Crystal & Symmetry & Theory & Result & experimental value \\
\hline
Mn₂O₃(OH) & Pmn2₁ & r2SCAN+rVV10 & largest atomic moment 3.15 μB; magnetisation 0.07 T; size of the spin polarisation at Fermi level 39 %; lead of parallel spins over the best other order -15 meV per magnetic atom & - \\
lithium manganese tin oxide Li₆Mn₃Sn₅O₁₆ & P2/m & r2SCAN+U & density 5.19 g/cm³; energy above competing phases 74 meV/atom & - \\
LaZrSiH & P4/nmm & r2SCAN meta-GGA & magnetisation 0.00 T; size of the spin polarisation at Fermi level 0.0 % & - \\
MnTeO3 & R3c & r2SCAN+rVV10 & density 5.57 g/cm³; energy above competing phases 235 meV/atom; cohesive energy 4.25 eV/atom & - \\
nickel cobalt chloride NiCoCl₄ & P2/m & r2SCAN+U & density 3.62 g/cm³; energy above competing phases 58 meV/atom & - \\
europium lutetium antimonide EuLuSb & I4/mmm & r2SCAN meta-GGA & shear modulus 27.7 GPa; Young's modulus 70 GPa & - \\
cesium manganese fluoride Cs₂MnF₅ & Cmc2₁ & PBE+U & theoretical least direct gap 2.14 eV & - \\
Ti2CuBe3 & R-3m & DFT-LDA & energy of formation -0.16 eV/atom & - \\
V-Ga-Al compound V₁₁Ga₂Al₃ & Cmm2 & DFT (PBE) & largest atomic moment 0.35 μB; magnetisation 0.07 T; size of the spin polarisation at Fermi level 5 %; lead of parallel spins over the best other order 6 meV per magnetic atom & - \\
Sr2FeRuO6 & P4/mmm & r2SCAN linear response & Curie-Weiss temperature by linear response -540 K & - \\
WSe2 & P63/mmc & DFT (PBE) & energy of formation -0.56 eV/atom & formation enthalpy -185.3 kJ/mol (298 K) \\
rubidium tetrachlorochromate(II) & I4/mmm & HSE06 hybrid DFT & theoretical band gap 0.76 eV & - \\